r2SCAN+SOC predicts that TiIrPt2 (P4/mmm) has a density of states within about 0.2 eV of the Fermi level of 0.570 states/eV per atom.